Al1 Cl6 Cs2 Tl1 (space group Fm-3m, #225) was studied in DFT (r2SCAN), where its ν (Hill average) equals 0.322, its aggregate compressional wave velocity V_P equals 3.072 km/s, its transverse elastic wave velocity in the polycrystal equals 1.575 km/s and its Debye characteristic temperature from elastic data equals 167.1 K.